Computed values

formula & system & functional & remark & O 1s binding energy shift in the initial-state approximation, relative to the O mean in the pristine film [eV] & initial-state chemical shift of the O 1s XPS binding energy from the same atom's defect-free value [eV] \\
\hline
low-density a-InGaZnO4 (ρ = 4.75 g/cm³) & O atom (bonded to 3 In; 2.70 Å from the defect) at interstitial H (charge +1; as a hydroxyl; nearest metals In at 2.6 Å, In at 2.6 Å, Zn at 2.8 Å, In at 2.8 Å and Zn at 3.0 Å) & DFT (r2SCAN) & not checked against measurements; a learned potential made the glass; without the cell's charged background, about 0.2 eV higher per unit of positive charge; with the core hole its sign may differ & -0.05 & -0.08 \\